DFT-PBEsol run on trigonal Zn2CdMg3S6 (P3m1, trigonal) finished: volume = 22 Å^3/atom